First-principles data

titanium nitride (110) surface, t_film = 7.4 Å by PET-MAD-S 1.6 (machine-learned potential) -> surface energy per unit area 3.08 J/m²
Ta2N (I41/amd), (110) surface, 6.2 Å film by optB86b-vdW (remark: doubtful: it includes the strain energy of another functional's geometry) -> surface energy per unit area 3.38 J/m²
orthorhombic MnVO4 (100) surface (Cmmm), t_film = 9.4 Å by LDA (remark: doubtful: it includes the strain energy of another functional's geometry) -> surface energy per unit area 1.27 J/m²
monoclinic Ti2CoCu (010) surface (P21/m), t_film = 9.0 Å by PET-OMat-S (machine-learned potential) -> surface energy per unit area 2.06 J/m²
monoclinic ordered TiGe0.5Si1.5 (100) surface (C2), t_film = 8.4 Å by r²SCAN (remark: doubtful: it includes the strain energy of another functional's geometry) -> surface energy per unit area 1.78 J/m²
tetragonal ordered InAs0.2Sb0.8 (100) surface (I-4m2), t_film = 9.3 Å by GGA-PBE -> surface energy per unit area 0.35 J/m²
rhombohedral ordered Cs0.5Na0.5F (11-20) surface (R-3m), t_film = 5.7 Å by GGA-PBEsol -> surface energy per unit area 0.32 J/m²
C49-titanium disilicide (100) surface, t_film = 7.0 Å by LDA (remark: doubtful: it includes the strain energy of another functional's geometry) -> surface energy per unit area 2.38 J/m²